DFT results

A C atom (bonded to O and Co) of intact adsorbed CoCp(CO)2 on clean NiSi(010) surface (indexed in Pnma with b as the shortest axis) (adsorbate coverage of 0.89 per nm²) was studied in r2SCAN+rVV10 (remark: the thin slab distorts; the surface is metastable, as it has a lower form; partly dissociated, with a bond stretched by over 18%), where its length of the C–O bond equals 1.15 Å, its length of the C–Co bond equals 1.72 Å and its vertical offset Δz from the highest non-H atom of the pre-adsorption surface equals 2.3 Å.

Interstitial zinc diffusion in W (#223) was studied in r2SCAN meta-GGA, where its zinc Bader net charge in the minimum-energy state equals -0.63 e, its magnetic moment of Zn in the lowest-energy state equals 0 Bohr magnetons, its relaxation volume in the lowest-energy state equals 17.5 Å^3 and its d_min(Zn-W) in the lowest-energy configuration equals 2.27 Å.

Within transition-state theory on RPBE with r2SCAN+rVV10's prefactor, a single Nb adatom at a close-packed step of Pt(100) (remark: the same calculation in r2SCAN+rVV10 missed its lab check on barriers; the adatom is metastable, as it's lower once it enters or rearranges the surface) is found to have a k_hop,down per path (T = 25 °C) of 3.7e-21 s⁻¹, a k_hop,down per path (T = 100 °C) of 1.6e-14 s⁻¹, a k_hop,down per path (T = 250 °C) of 5.9e-07 s⁻¹ and a k_hop,down per path (T = 400 °C) of 0.0091 s⁻¹.

A Zn atom (with a share of the trapped electrons; neighbours O at 1.90, 1.94 and 2.19 Å; nearest metal In at 2.72 Å; 1.76 Å from the defect) at an O vacancy with one H 3.8 Å away (charge -1; as H on metal; the missing O was bonded to 3 In and 1 Zn; the metals nearest to the vacant site are Zn at 1.8 Å, In at 1.8 Å, In at 2.2 Å, Zn at 2.9 Å and In at 3.2 Å) in a-InZnO (In:Zn = 2:1) was studied in r2SCAN ΔSCF (remark: not checked against measurements; a learned potential made the glass; it may ionize in a larger cell; metals trap two of the electrons, and in HSE06 such forms are almost never as stable as charge +1; without the cell's charged background, about 0.2 eV higher per unit of positive charge), where its Zn 2p core-level binding energy shift relative to the Zn average in the defect-free film equals -0.01 eV.

Within rev-vdW-DF2, H2O on Cl-precovered Mo(110) (5.3 Cl/nm²) (periodic surface cell of 1.12 square nanometres) is found to have a net adsorbate charge (Bader partitioning of the electron density) of 0.02 e, a Δφ on adsorption of -0.25 eV and a largest harmonic frequency of the adsorbed species of 3527 cm⁻¹.

Within r2SCAN meta-GGA, the oxygen-zinc pair (O_As–Zn_Ga) in GaAs (charge 0, C3v symmetry, local vibrational mode: the highest of 2, 2-fold degenerate) is found to have a harmonic wavenumber shift Δν on substituting ¹⁸O for ¹⁶O at the defect's oxygen site of -20.6 cm⁻¹.

Within r2SCAN meta-GGA, an O atom (bonded to 2 In and 2 Zn; 2.77 Å from the defect) at interstitial H (charge +1; as a hydroxyl; nearest metals Zn at 2.4 Å, Zn at 2.5 Å, In at 2.7 Å, In at 2.7 Å and Zn at 3.0 Å) in a-InZnO (In:Zn = 1:2) (remark: not checked against measurements; a learned potential made the glass; without the cell's charged background, about 0.2 eV higher per unit of positive charge; with the core hole its sign may differ) is found to have a ΔEB(O 1s, initial state) with respect to the pristine-film O average of 0.02 eV and an initial-state chemical shift of the O 1s XPS binding energy from the same atom's defect-free value of 0.08 eV.

Within r2SCAN on HSE06 geometries, rhenium substituting for silicon (Re_Si) in zinc-blende SiGe (an ordered alloy, charge +1, spin 1, about Td symmetry, nucleus: Si with 4 Ge at 2.40 Å, 7.85 Å from the atom with the most spin, mean of 12 alike) (remark: the isotropic part lacks core polarization) is found to have a ²⁹Si a_iso of -0.73 MHz and an anisotropic HF interaction constant b for ²⁹Si (defined by A∥ = a + 2b) of 0.10 MHz.

Within PBEsol ΔSCF on r2SCAN+rVV10 geometries, a surface Cu atom (bonded to 9 Cu, and to C of the adsorbate; 0.1 Å above the adsorbate-free surface's top heavy atom; one of 6 alike) beside the adsorbed product of the step Co(C5H5)(CO)* → Co(C5H5)* + CO* (earlier: CoCp(CO)2 dissociates at its bond to CO) on uncovered (111) face of copper (adsorbate coverage of 1.14 per nm²) (remark: its lab check passed, but had no case like this; may be in another magnetic state; the product may have lower forms) is found to have an EB(Cu 2p3/2) (EF = 0, calibrated to one experimental line) of 933.01 eV and a Cu 2p3/2 CLS relative to the substrate component of 0.20 eV.

Iridium substituting for tantalum (Ir_Ta) in rock-salt TaC (#225) was studied in RPBE (remark: not checked against measurements), where its Ω_rel equals -0.6 Å^3, its strain derivative of the formation energy under tensile biaxial strain in the (001) plane equals 21 meV/% and its slope of defect formation energy vs. axial tensile strain, uniaxial stress in the [100] direction equals 9 meV/%.

H_i near the Al2SiO5/GaN(0001) interface (3.9 Å into GaN, measured from its Ga-face (0001) junction with Al2SiO5 (interface 1), N coordination 1 at defect charge +1, Ga coordination 3 at defect charge -1) was studied in HSE06 hybrid DFT (remark: one site in one model; shallow levels aren't counted; its depth differs with its charge), where its equilibrium trap charge state with the Fermi level at Ev of GaN equals 1 e and its equilibrium charge state with EF at the conduction band edge of GaN equals -1 e.

Within RPBE, a single Y adatom on Al(111) (remark: the same calculation in r2SCAN+rVV10 missed its lab check on metal adatoms) is found to have an energy of adsorption from the free atom (negative for stable adsorption) of -3.247 eV.